First-principles data

* trigonal HgCuBrI [P3m1, trigonal]: PET-OMat-S (machine-learned potential) volume per atom 33 Å³ per atom